Calculated properties

NaLiB2F8 [Amm2], +1% (010) biaxial strain
functional: PET-MAD-S 1.6 (machine-learned potential)
average volume per atom: 11.1 Å3/atom

GaB2P3 [P3m1]
functional: r2SCAN
density of states within about 0.4 eV of the Fermi energy: 0.050 states/eV per atom